{"formula": "D022 niobium trialuminide", "case": "+2% (110) biaxial strain", "experimental value": "unstrained NbAl3 (phase not stated): band gap 0 eV (metallic, no gap)", "xc": "DFT (r2SCAN)", "calculated energy band gap [eV]": 0.00}
{"formula": "Zn2InSb2", "sg": "I4/mmm", "case": "+2.4% biaxial strain in the (110) plane", "xc": "hybrid DFT (HSE06)", "calculated energy band gap [eV]": 0.00}
{"formula": "orthorhombic CH4N2O", "sg": "P21212", "xc": "HSE06+D3(BJ)", "calculated energy band gap [eV]": 6.82}
{"formula": "orthorhombic Al2GaP2As", "sg": "Immm", "case": "under 10 GPa pressure", "xc": "DFT (PBEsol)", "calculated energy band gap [eV]": 0.00}
{"formula": "tetragonal La2NiO4", "sg": "I4/mmm", "case": "ε_[001] = +3%, uniaxial", "experimental value": "unstrained La2NiO4 (K2NiF4 type, I4/mmm): band gap 4.0 eV", "xc": "hybrid DFT (HSE06)", "remark": "not the ground state; doubtful", "calculated energy band gap [eV]": 0.79}
{"formula": "Bi2Ge3O9", "sg": "P63/m", "case": "+0.5% biaxial strain in the (0001) plane", "xc": "M06-SX", "calculated energy band gap [eV]": 4.90}
{"formula": "cubic Hf4BP3", "sg": "Pm-3m", "case": "under 1.5 GPa pressure", "xc": "DFT (PBEsol)", "calculated energy band gap [eV]": 0.00}
{"formula": "orthorhombic Zr3Ga3Al2", "sg": "Pmmm", "case": "+0.75% (100) biaxial strain", "xc": "hybrid DFT (HSE06)", "calculated energy band gap [eV]": 0.00}
{"formula": "trigonal Ta2TiSiC4", "sg": "P3m1", "xc": "r2SCAN+SOC", "calculated energy band gap [eV]": 0.00}
{"formula": "trigonal magnesium sulphide (MgS)", "sg": "P3m1", "xc": "hybrid DFT (HSE06)", "calculated energy band gap [eV]": 4.53}
{"formula": "monoclinic Ag2ZnSiSeTe3", "sg": "Cm", "xc": "hybrid DFT (HSE06)", "calculated energy band gap [eV]": 0.97}
{"formula": "monoclinic TiPtTe4", "sg": "P2/m", "xc": "LDA (VWN)", "calculated energy band gap [eV]": 0.00}
{"formula": "cubic CsRbCdNiF6", "sg": "F-43m", "case": "antiferromagnetic order between adjacent (001) planes", "xc": "GW (G₀W₀@r2SCAN)", "calculated energy band gap [eV]": 5.88}
{"formula": "CdCu", "sg": "P4/mmm", "xc": "hybrid DFT (HSE06)", "calculated energy band gap [eV]": 0.00}
{"formula": "SrSe2", "sg": "C2/c", "case": "on the lattice of CaSe2", "xc": "hybrid DFT (HSE06)", "calculated energy band gap [eV]": 1.20}
{"formula": "tetragonal PtPd2Cu9", "sg": "P4/mmm", "case": "[100] axis strained by -3%, remaining dimensions unchanged", "xc": "DFT (PBEsol)", "calculated energy band gap [eV]": 0.00}